r2SCAN+D3(BJ) predicts that the neutral point defect O_i in Ag2LaO4 [I4_1/a] (28-atom host supercell) has a density of states within about 0.4 eV of the Fermi level of 0.390 states/eV per atom.
HISS gives the neutral point defect V_Y (next to 3 As and 3 Bi) in As2Bi3SbY6 [P-1] (36-atom host supercell) a density of states within about 0.4 eV of the Fermi level of 0.197 states/eV per atom.
PBEsol gives the neutral point defect V_In in BaGa3In4 [P4/mmm] (32-atom host supercell) a density of states within about 0.4 eV of the Fermi level of 0.325 states/eV per atom.
r2SCAN gives the point defect Na_Zr (next to 4 Nb, 4 Zn and 6 Zr) in NbZn3Zr4 [P4/mmm] (x_Na = 25%) a density of states within about 0.4 eV of the Fermi level of 0.804 states/eV per atom.
rev-vdW-DF2 predicts that the neutral point defect V_Sn (10-fold site) in In8Sn3Sr3 [C2/m] (28-atom host supercell) has a density of states within about 0.4 eV of the Fermi level of 0.418 states/eV per atom.
r2SCAN predicts that Ge4Mo3Si4W [Immm] has a density of states within about 0.4 eV of the Fermi level of 0.143 states/eV per atom and an energy of mixing from MoSiGe and WSiGe in the Cmmm structure of 0.190 meV/atom.
SOGGA11 predicts that Ba2Ga4PtZn3 [P-4m2] has a density of states within about 0.4 eV of the Fermi level of 0.479 states/eV per atom.
PBEsol predicts that the neutral point defect V_Pt (site 3 of 4) in Ca2GaP3Pt7 [I-4m2] (26-atom host supercell) has a density of states within about 0.4 eV of the Fermi level of 0.360 states/eV per atom.